Computed values

Ta2Nb4MoW5 in Cm by TM (remark: doubtful: it includes the strain energy of another functional's geometry) → alloy formation enthalpy from the P2/m parent compounds TaNb2Mo3 and TaNb2W3 -0.251 meV per atom